Calculations on rock-salt NpTe (110) (6.5 Å thick film) with DFT-PBEsol yield an electronic DOS in a window of about ±0.2 eV centered on the Fermi energy of 4.399 states/eV per atom and a highest spin magnetic moment among all atomic sites of 4.044 μ_B.
Calculations on the (10-10) surface of ZrRhGa [P-62m] (18.7 Å film) with DFT-r2SCAN yield an electronic DOS in a window of about ±0.2 eV centered on the Fermi energy of 0.595 states/eV per atom.
Calculations on CHfN₃Zr₃ (110) [P4mm] (6.9 Å thick film) with HISS yield an electronic DOS in a window of about ±0.2 eV centered on the Fermi energy of 0.179 states/eV per atom.
Calculations on N₃Ti₂Zr₂ (001) [C2/m] (15.3 Å thick film) with DFT-PBEsol yield an electronic DOS in a window of about ±0.2 eV centered on the Fermi energy of 0.624 states/eV per atom.
Calculations on Au₃La₃Y₂ (001) [Immm] (10.9 Å thick film) with optPBE-vdW yield an electronic DOS in a window of about ±0.2 eV centered on the Fermi energy of 1.501 states/eV per atom.
Calculations on the (11-20) surface of CaAu3Zn3 [P63/m] (8.3 Å film) with DFT-PBEsol (remark: doubtful) yield an electronic DOS in a window of about ±0.2 eV centered on the Fermi energy of 0.350 states/eV per atom.
With r2SCAN+SOC, we obtain for CuIn₄Pt₂ (101̄1) [R3̄m] (7.4 Å thick film) an electronic DOS in a window of about ±0.2 eV centered on the Fermi energy of 0.414 states/eV per atom.
With DFT (LDA), we obtain for MoCoSi [F-43m] an electronic DOS in a window of about ±0.2 eV centered on the Fermi energy of 1.589 states/eV per atom, an avg. Fermi velocity v_F of 1.795 10⁵ m/s and a highest spin magnetic moment among all atomic sites of 0.000 μ_B.
Calculations on Sc₄Zn (101) [I4/mmm] (12.7 Å thick film) with GAM yield an electronic DOS in a window of about ±0.2 eV centered on the Fermi energy of 1.552 states/eV per atom.
Calculations on the (100) surface of LaCuCoP2 [I-4m2] (3.9 Å film) with DFT-HSE06 yield an electronic DOS in a window of about ±0.2 eV centered on the Fermi energy of 0.234 states/eV per atom.
Calculations on Au₂NSr₄ (100) [I4/mmm] (7.6 Å thick film) with r2SCAN+SOC yield an electronic DOS in a window of about ±0.2 eV centered on the Fermi energy of 0.571 states/eV per atom.
Calculations on NpS (001) [Fm3̄m] (8.1 Å thick film) with DFT-HSE06 yield an electronic DOS in a window of about ±0.2 eV centered on the Fermi energy of 0.276 states/eV per atom, a spin polarisation near the Fermi level of 18.33 % and a highest spin magnetic moment among all atomic sites of 3.495 μ_B.
With vdW-DF-C09, we obtain for Hf₂Sn (001) [I4/mmm] (4.8 Å thick film) an electronic DOS in a window of about ±0.2 eV centered on the Fermi energy of 1.423 states/eV per atom.
Calculations on a thin film exposing the (0001) face of HfNb₂Ta₂ (thickness ≈ 10 Å, indices referred to the ordered cell, V substituted for the outermost Ta) with LDA+SOC yield an electronic DOS in a window of about ±0.2 eV centered on the Fermi energy of 1.475 states/eV per atom, a highest spin magnetic moment among all atomic sites of 1.128 μ_B and a maximum absolute m_orb over all atomic sites of 0.052 μ_B.
With r2SCAN+rVV10, we obtain for Zn₃Zr₂ [Fdd2] an electronic DOS in a window of about ±0.2 eV centered on the Fermi energy of 0.865 states/eV per atom.
With DFT-HSE06, we obtain for ScZn₂Zr (110) [Fm3̄m] (11.6 Å thick film) an electronic DOS in a window of about ±0.2 eV centered on the Fermi energy of 0.585 states/eV per atom.
Calculations on the (100) surface of Zr3TiN4 [I4/mmm] (6.7 Å film) with DFT-PBEsol (remark: doubtful) yield an electronic DOS in a window of about ±0.2 eV centered on the Fermi energy of 0.398 states/eV per atom.
Calculations on IrMg₃Y₃Zn₂ (101̄0) [P6̄2m] (12.3 Å thick film) with DFT-HSE06 yield an electronic DOS in a window of about ±0.2 eV centered on the Fermi energy of 0.800 states/eV per atom.
With r2SCAN+SOC, we obtain for C₄Sc₂Zr₃ (110) [C2/m] (12.5 Å thick film) an electronic DOS in a window of about ±0.2 eV centered on the Fermi energy of 0.390 states/eV per atom.
With DFT-HSE06, we obtain for the (100) surface of Cs2TcBr4I2 [I4/mmm] (15.5 Å film) an electronic DOS in a window of about ±0.2 eV centered on the Fermi energy of 0.521 states/eV per atom.
With DFT-r2SCAN, we obtain for RuSc₂Sn [P4/mmm] (remark: doubtful) an electronic DOS in a window of about ±0.2 eV centered on the Fermi energy of 0.298 states/eV per atom.
With DFT-r2SCAN, we obtain for AlCuRhSc [F4̄3m] an electronic DOS in a window of about ±0.2 eV centered on the Fermi energy of 0.523 states/eV per atom and an avg. Fermi velocity v_F of 5.653 10⁵ m/s.
Calculations on the (10-10) surface of La3Rh2AgIn3 [P-62m] (6.5 Å film) with DFT-HSE06 (remark: doubtful) yield an electronic DOS in a window of about ±0.2 eV centered on the Fermi energy of 0.528 states/eV per atom.
Calculations on Mo₅Ti₃ [C2/m] with DFT-HSE06 yield an electronic DOS in a window of about ±0.2 eV centered on the Fermi energy of 0.782 states/eV per atom.
Calculations on AsAuTe (100) [C2/m] (17.2 Å thick film) with DFT-PBEsol yield an electronic DOS in a window of about ±0.2 eV centered on the Fermi energy of 0.213 states/eV per atom.
With DFT-r2SCAN, we obtain for Al₄GaPt (110) [I4₁/amd] (10.5 Å thick film) an electronic DOS in a window of about ±0.2 eV centered on the Fermi energy of 0.325 states/eV per atom.
Calculations on RuSiTa (010) [Pnma] (5.8 Å thick film) with optB88-vdW yield an electronic DOS in a window of about ±0.2 eV centered on the Fermi energy of 0.955 states/eV per atom.
With DFT-PBEsol, we obtain for GaRuV (100) [I4mm] (10.5 Å thick film) an electronic DOS in a window of about ±0.2 eV centered on the Fermi energy of 0.721 states/eV per atom.
With r2SCAN+D4+SOC, we obtain for AuBi₂Sb [R3̄m] an electronic DOS in a window of about ±0.2 eV centered on the Fermi energy of 0.465 states/eV per atom and an avg. Fermi velocity v_F of 10.08 10⁵ m/s.
Calculations on the (10-10) surface of Sc3IrGa2Al3 [P-62m] (11.5 Å film) with DFT-r2SCAN yield an electronic DOS in a window of about ±0.2 eV centered on the Fermi energy of 0.538 states/eV per atom.
With rVV10, we obtain for a thin film exposing the (100) face of PdPtZn₄ (with a thickness of about 8 Å, orientation given in the ordered crystal's own axes) an electronic DOS in a window of about ±0.2 eV centered on the Fermi energy of 0.317 states/eV per atom.
Calculations on Au₃Mg₂Ti (101) [P4/mmm] (6.0 Å thick film) with DFT-r2SCAN (remark: doubtful) yield an electronic DOS in a window of about ±0.2 eV centered on the Fermi energy of 0.545 states/eV per atom and a spin polarisation near the Fermi level of 16.21 %.